formula  space group  theory  remark  top zone-centre optical mode [1/cm]
Ba2Li  I4/mcm  GGA-PBEsol  without LO-TO splitting  214
pyrite-type ZnO2  -  AM05  without LO-TO splitting  870